Calculated properties

r2SCAN+rVV10 predicts that SnCdCu$_{2}$Te$_{2}$S$_{2}$ (Fmm2) has a mixing energy relative to Cu$_{2}$CdSnTe$_{4}$ and Cu$_{2}$CdSnS$_{4}$ in the I$\bar{4}$2m structure of 45.45 meV atom⁻¹.

PBE+D3 gives Sn$_{2}$Cd$_{2}$Cu$_{4}$Te$_{7}$S (Cm) (remark: doubtful: it includes the strain energy of another functional's geometry) a mixing energy relative to Cu$_{2}$CdSnTe$_{4}$ and Cu$_{2}$CdSnS$_{4}$ in the I$\bar{4}$2m structure of 11.30 meV atom⁻¹.